DFT results

Within r²SCAN+rVV10, K4Np3ZrS8 [No. 166] is found to have a nearest neighbours (Zr–S) of 2.66 Å, a nearest neighbours (Np–S) of 2.79 Å and a nearest neighbours (K–S) of 3.13 Å.
Within r2SCAN meta-GGA, MgTiCu4Zn2 [No. 123] is found to have a permittivity at 633 nm (ε1) of 0.40 and a permittivity at 633 nm (ε2) of 15.
Within r2SCAN meta-GGA, Nd5Mg41 [No. 87] is found to have an electrons per atom (filled shells, Nd 5d) of 3.1 and a band centre from the Fermi level (filled shells, Nd 5d) of -1.18 eV.
Within r2SCAN meta-GGA, Am3Si4 [No. 71] is found to have a colour CIELAB (L*) of 72, a colour CIELAB (a*) of 1, a colour CIELAB (b*) of 2 and a colour CIELAB (C*) of 2.
AuSbSe [No. 15] was studied in r²SCAN+rVV10 shifted to the HSE06 gap, where its theoretical onset above band gap equals 0.41 eV, its onset of direct absorption at 10 per μm equals 1.06 eV, its direct absorption at 589 nm equals 70 per μm and its efficiency of an ideal solar cell 0.5 μm thick by direct absorption equals 7.8 %.
Within r2SCAN meta-GGA, Mg6Sb2N [No. 225] is found to have a nearest neighbours (Mg–N) of 2.16 Å and a nearest neighbours (Mg–Sb) of 3.14 Å.
Within HSE06 hybrid DFT, CsNiUTe3 [Cmcm] is found to have a theoretical least direct gap of 1.23 eV.
Within r2SCAN meta-GGA, FeCo5Al4 [No. 123] is found to have a field gradient Vzz (Fe) of 0.72 ×10²¹ V/m² and a field gradient's asymmetry (Fe) of 0.00.